Q: What does r²SCAN give for In2AuNa3 (space group Fd-3m)?
A: The average net Bader charge per Na atom is 0.75 e, the average net Bader charge per Au atom is -1.21 e and the average net Bader charge per In atom is -0.51 e.

Q: What does r2SCAN shifted to the HSE06 gap give for PuScHgO6 (space group P-31c)?
A: The refractive index n (λ → ∞) is 2.38, the ε∞ is 5.67, the n(589 nm) is 2.56, the optical anisotropy Δn in the long-wavelength limit is 0.190, the Δn at 589 nm is 0.216 and the direct absorption onset at α = 1 μm⁻¹ is 2.78 eV.